Computed values

| Formula | System | Theory | Remark | E − E(N on surface) [eV] |
|---|---|---|---|---|
| subsurface interstitial N under the stepped Ir(211) surface | the most weakly bound atom of an adsorbed layer of 5.5 N atoms/nm² (4 per cell), with the others left on the surface, most stable site 2.15 to 4.3 Å deep | RPBE on rescaled rev-vdW-DF2 geometries | the same calculation in rev-vdW-DF2 missed its lab check on pure metals; reference state: metastable, as a structure with two adatoms bonded lies lower | 2.66 |
| subsurface N_i in NiAl(100) (Al termination) | the most weakly bound atom of an adsorbed layer of 10.6 N atoms/nm² (7 per cell), with the others left on the surface, most stable site up to 2.15 Å deep | BEEF-vdW on rescaled rev-vdW-DF2 geometries | the same calculation in rev-vdW-DF2 missed its lab check on pure metals; metastable, as a structure with another adatom moved lies lower | 3.01 |
| subsurface nitrogen occupying an interstitial position in Ru(10-10) | the most weakly bound atom of an adsorbed layer of 4.3 N atoms/nm² (3 per cell), with the others left on the surface, most stable site up to 2.15 Å deep | BEEF-vdW on rescaled rev-vdW-DF2 geometries | the same calculation in rev-vdW-DF2 missed its lab check on pure metals | 1.51 |
| subsurface interstitial N under the Al-terminated γ-TiAl(110) surface | indices of the four-atom cell, the most weakly bound atom of an adsorbed layer of 4.4 N atoms/nm² (3 per cell), with the others left on the surface, most stable site up to 2.15 Å deep | RPBE on rescaled rev-vdW-DF2 geometries | the same calculation in rev-vdW-DF2 missed its lab check on pure metals | -0.77 |